KLaTi2O6 (P4/mmm) | PBE0 (remark: doubtful: the cells may differ in a second way, such as a distortion that only some of them made, so their differences needn't come from the stated change) | calculated band gap 3.90 eV
Ge$_2$PbSi (Ima2, No. 46), atomic ordering with Ima2 symmetry | DFT-r2SCAN (remark: doubtful: it includes the strain energy of another functional's geometry) | formation enthalpy 0.22 eV per atom